Simulation summary

## rhombohedral ordered Ge0.9Si0.1 in R3m, No. 160
DFT-LDA results
atomic volume: 22 Å^3/atom

## orthorhombic ordered MgSe0.6Te0.4 in Imm2, No. 44
evGW@r²SCAN results
theoretical direct gap Eg,dir: 3.884 eV